When an extra Co atom in amorphous sp²-bonded BN (charge +2, mean over cells' lowest sites) is calculated with DFT (r2SCAN) (remark: this method missed its lab check; the glass is a bond-switching model), the dNN of Co is 1.92 Å.